DFT results

1. Ni3MoO6 (space group R3), double counting: following, bands: r2scan, kelvin: 600: r2SCAN+DMFT at 600 K, paramagnetic DMFT band gap in the paramagnetic phase 2.5 eV, largest screened local moment along one axis from paramagnetic DMFT 1.86 Bohr magnetons, maximum DMFT instantaneous local moment √⟨m_z²⟩ 1.90 Bohr magnetons
2. SnPd2S12 (space group P1): r2SCAN+rVV10 net spin moment 0.00 Bohr magnetons per atom
3. Ta2N (space group P-31m): DFT (r2SCAN) V/N 13.3 Å³ per atom
4. RuMg (space group I4122): DFT (r2SCAN) density ρ 6.00 g cm⁻³, E_hull (compound itself excluded from the hull) 154 meV/atom, atomization energy per atom 3.96 eV atom⁻¹, density of states at the Fermi energy 0.80 per eV per atom
5. Fe2Ba3B4C4AsP (space group Aea2), double counting: fixed, bands: pbesol, kelvin: 600: PBEsol+DMFT at 600 K with a fixed double counting relative DMFT spectral weight of the magnetic ions at the poorer gap edge (taken as 0 for no gap or a gap set by a wide band) 0.00 %
6. Co3Al2 (space group I4/mmm): r2SCAN+rVV10 maximum local magnetic moment 1.71 Bohr magnetons, saturation magnetisation μ_0M_s 0.58 T, abs(P(EF)) 56 %, energetic preference for ferromagnetism over the lowest-lying alternative ordering 23 meV per magnetic atom
7. Fe2NiB2N2Se2S (space group Pc): DFT (r2SCAN) ΔEf -0.76 eV atom⁻¹
8. LiBe4H27B6 (space group P-4), (110) surface plane: DFT (r2SCAN) γ_surf 0.10 J/m²
9. CrFe2NaOF8 (space group Pnma), (001) surface plane: r2SCAN+U γ_surf 0.80 J/m²
10. Be3Ni2Co (space group P-3m1): DFT (r2SCAN) V/N 8.6 Å³ per atom
11. ZnMg2O3 (space group Cmc21): hybrid DFT (HSE06) computed band gap 4.31 eV
12. Ti2GaSiN5 (space group P21/c): DFT (r2SCAN) net spin moment 0.00 Bohr magnetons per atom
13. Ga3CuO5 (space group C2/m): DFT (r2SCAN) ΔEf -1.79 eV atom⁻¹
14. SbAs (space group R-3m): r2SCAN+D4 ΔEf 0.03 eV atom⁻¹
15. YIF8 (space group P-1): r2SCAN+rVV10 computed minimum direct band gap 5.29 eV
16. SnGe2O5 (space group P-3): r2SCAN+rVV10 density ρ 5.66 g cm⁻³, E_hull (compound itself excluded from the hull) 38 meV/atom, atomization energy per atom 4.99 eV atom⁻¹